Crystal & Space group & Case & Functional & Remark & Result \\
\hline
TaW7N8 & Pm & neutral W vacancy (site 1 of 7), 32-atom cell & DFT (PBEsol) & - & density of states within about 0.4 eV of the Fermi level 0.380 states/eV per atom \\
Pt2AgZn & Pmmm, no. 47 & biaxially strained by +1% in the (100) plane (tetragonal {100}) & r2SCAN meta-GGA & - & density of states within about 0.4 eV of the Fermi level 0.334 states/eV per atom \\
rutile-type osmium dioxide & - & neutral O vacancy, supercell size: 24 atoms & r2SCAN meta-GGA & - & density of states within about 0.4 eV of the Fermi level 0.571 states/eV per atom \\
LaZn3O4 & P-43m & - & DFT (PBEsol) & - & density of states within about 0.4 eV of the Fermi level 0.134 states/eV per atom; energy of mixing from ZnO and LaO in the F-43m structure -3.456 meV/atom \\
NbSSe & P-6m2, no. 187 & neutral Nb vacancy (next to 6 Se), supercell size: 24 atoms & GFN1-xTB (tight binding) & - & density of states within about 0.4 eV of the Fermi level 0.973 states/eV per atom \\
WC-type niobium nitride & - & - & r2SCAN meta-GGA & doubtful & density of states within about 0.4 eV of the Fermi level 0.097 states/eV per atom \\
Mo2Ta2S7Se & P3m1, no. 156 & substitutional Br impurity at the S site (site 7 of 7), substitution level 1/21 & r2SCAN meta-GGA & doubtful & density of states within about 0.4 eV of the Fermi level 0.291 states/eV per atom \\
PdNb2S6 & - & neutral Nb vacancy in a sheet, supercell size: 27 atoms & DFT (PBEsol) & doubtful: the average over energy may be far from the value at the Fermi level itself, and can even change the other way & density of states within about 0.4 eV of the Fermi level 0.187 states/eV per atom \\
TiNbAl6 & C2/m, no. 12 & substitutional Ge impurity at the Al site (next to 8 Al, 1 Nb and 3 Ti), substitution level 1/18 & r²SCAN+D3(BJ) & - & density of states within about 0.4 eV of the Fermi level 0.252 states/eV per atom \\
Fe2Pt3Ni3 & Pmm2 & Pd substituting for Pt (site 2 of 2), 16.7% Pd & r2SCAN meta-GGA & - & density of states within about 0.4 eV of the Fermi level 0.593 states/eV per atom; spin polarisation near the Fermi level -51.55 %; net spin moment of the cell 20.59 μB; largest spin moment on one atom 3.406 μB \\
Si2CGe & Pmc21 & neutral Si vacancy (site 2 of 2), 32-atom cell & DFT (PBEsol) & - & density of states within about 0.4 eV of the Fermi level 0.134 states/eV per atom \\
CuPt-ordered Ga2AsSb & R3m & Ge substituting for As, 1 in 7 & r2SCAN meta-GGA & - & density of states within about 0.4 eV of the Fermi level 0.126 states/eV per atom \\
LaY3Al8 & P-4m2, no. 115 & neutral La-on-Y antisite defect (next to 12 Al, 2 La and 2 Y), supercell size: 24 atoms & DFT (PBE) & - & density of states within about 0.4 eV of the Fermi level 0.524 states/eV per atom \\
B3N2P & P3m1, no. 156 & - & GFN1-xTB (tight binding) & - & density of states within about 0.4 eV of the Fermi level 0.000 states/eV per atom; shear modulus (Hill average) 221.1 GPa; Young's modulus (Hill average) 519.6 GPa; elastic constant C11 554.3 GPa; elastic constant C12 89.72 GPa; elastic constant C13 107.8 GPa \\
Mg3As2P4 & P-43m, no. 215 & - & DFT-LDA & - & density of states within about 0.4 eV of the Fermi level 0.278 states/eV per atom \\
Cu3Al & Pmmn & neutral Al vacancy, 32-atom cell & DFT-LDA & - & density of states within about 0.4 eV of the Fermi level 0.306 states/eV per atom \\